Computed values

Task: estimate the DFT (r2SCAN) result for Sc7In3 (Immm).
Answer: density of states at the Fermi energy 0.57 per eV per atom

Task: estimate the r²SCAN+rVV10 result for Ce$_{3}$Cs$_{4}$Se$_{8}$Tl (R$\bar{3}$m, No. 166).
Answer: density of states at the Fermi energy 1.11 per eV per atom

Q: What does DFT (r2SCAN) give for Ga$_{9}$Mg$_{2}$Pd$_{3}$ (C2/c, No. 15)?
A: The density of states at the Fermi energy is 0.29 per eV per atom.

Task: estimate the DFT (r2SCAN) result for Ni$_{2}$Ta$_{3}$Zr (Fmm2, No. 42).
Answer: density of states at the Fermi energy 0.99 per eV per atom

Q: What does DFT (r2SCAN) give for V$_{3}$Si (trivanadium silicide) (I$\bar{4}$2m, No. 121)?
A: The density of states at the Fermi energy is 0.52 per eV per atom.

Q: What does DFT (r2SCAN) give for InNi$_{2}$Sr (Pmma, No. 51)?
A: The density of states at the Fermi energy is 0.74 per eV per atom.

Q: What does DFT (r2SCAN) give for LaPd$_{9}$Y$_{2}$ (R$\bar{3}$m, No. 166)?
A: The density of states at the Fermi energy is 0.50 per eV per atom.

Task: estimate the DFT (r2SCAN) result for AuSi$_{2}$Ti$_{2}$ (P4/mbm, No. 127).
Answer: density of states at the Fermi energy 0.50 per eV per atom

Task: estimate the DFT (r2SCAN) result for CuMgPd$_{6}$ (P4/mmm, No. 123).
Answer: density of states at the Fermi energy 1.05 per eV per atom

Q: What does DFT (r2SCAN) give for Ag$_{2}$AuBa$_{6}$Ir (P2$_{1}$/c, No. 14)?
A: The density of states at the Fermi energy is 0.58 per eV per atom.

Q: What does DFT (r2SCAN) give for Sc5Mg2Pd2Ag (P4/mbm)?
A: The density of states at the Fermi energy is 0.62 per eV per atom.

Task: estimate the DFT (r2SCAN) result for AuBa (Fm$\bar{3}$m, No. 225).
Answer: density of states at the Fermi energy 0.64 per eV per atom

Q: What does DFT (r2SCAN) give for Au$_{5}$GeIn (P4/mmm, No. 123)?
A: The density of states at the Fermi energy is 0.31 per eV per atom.

Q: What does DFT (r2SCAN) give for InSSc$_{3}$ (Pm$\bar{3}$m, No. 221)?
A: The density of states at the Fermi energy is 0.49 per eV per atom.

Q: What does r²SCAN+rVV10 give for telluronevskite (Bi$_{3}$Se$_{2}$Te)?
A: The density of states at the Fermi energy is 0.026 per eV per atom.

Q: What does DFT (r2SCAN) give for Au$_{2}$InYb (Fm$\bar{3}$m, No. 225)?
A: The density of states at the Fermi energy is 0.69 per eV per atom.